{"compound": "Cs2AuH5", "space_group": "I4mm", "system": "-3% biaxial strain in the (001) plane", "method": "r²SCAN", "electron effective mass [m_0]": 0.70}
{"compound": "KScRu2O6", "space_group": "P4/mmm", "system": "at 12 GPa", "method": "GGA-PBEsol", "average DOS within approximately ±0.2 eV of the Fermi level [states/eV per atom]": 0.572}
{"compound": "RuIrNi3Al5", "space_group": "P4mm", "system": "+2% biaxial strain in the (001) plane", "method": "rMS-RPBEl", "average DOS within approximately ±0.2 eV of the Fermi level [states/eV per atom]": 0.343}
{"compound": "trigonal SrBi2O6", "space_group": "P-31m, No. 162", "system": "7.5 GPa", "method": "HSE", "computed band gap [eV]": 3.1, "experimental value": "SrBi2O6 (P-31m) at ambient pressure: optical gap = 2.0 eV (diffuse reflectance)"}
{"compound": "orthorhombic Pb2Si2CGe3", "space_group": "Cmm2, No. 35", "system": "in the unit cell of Sn2Si2CGe3", "method": "HSE", "average DOS within approximately ±0.2 eV of the Fermi level [states/eV per atom]": 0.162}
{"compound": "orthorhombic Cu2ZnSiO2Se2", "space_group": "Fmm2, No. 42", "system": "8 GPa", "method": "r²SCAN", "volume [A^3/atom]": 14}
{"compound": "trigonal La9Mn2Sn3", "space_group": "P-3m1, No. 164", "method": "SG4", "volume [A^3/atom]": 29}
{"compound": "orthorhombic HfMnCoPt", "space_group": "Pmmm, No. 47", "system": "in the unit cell of VMnCoPt", "method": "r²SCAN", "net spin moment [μB/atom]": 1.0}
{"compound": "cubic W3Pt", "space_group": "Pm-3n, No. 223", "method": "WC", "E_f [eV per atom]": 0.0}
{"compound": "orthorhombic Pt2GaSn", "space_group": "Fdd2, No. 43", "method": "MACE-MPA-0 (machine-learned potential)", "lowest zone-center optical phonon frequency (negative if imaginary) [cm-1]": 32.81}
{"compound": "tetragonal RuCu4Ag4", "space_group": "I4/mmm, No. 139", "method": "GGA-PBEsol", "lowest zone-center optical phonon frequency (negative if imaginary) [cm-1]": 78.70}
{"compound": "tetragonal Sn2CrTe2F2", "space_group": "P-4m2, No. 115", "system": "(001) in-plane biaxial strain of +4.5%", "method": "HSE", "remark": "not the ground state", "computed band gap [eV]": 0.0}